Calculations on the gas-phase reaction CH3CH2SH + Si(OCH3)(OSiH3)3 → CH3OH + Si(OSiH3)3(SCH2CH3) (second reactant: a molecular model of a methoxy group; surface modeled: silica) with ωB97M-V//ωB97X-D3(BJ) (remark: not checked against measurements) yield an enthalpy of activation at 298 K (singlet pathway, from separated reactants) of 120.1 kJ mol⁻¹. With ωB97M(2)//PBE0-D3(BJ), we obtain for the gas-phase reaction SiH2(NMe2)2 → Si(NMe2)2 + H2 (remark: the same calculation in ωB97M-V missed its lab check) a single-step barrier height in enthalpy at 298 K of 309.8 kJ mol⁻¹.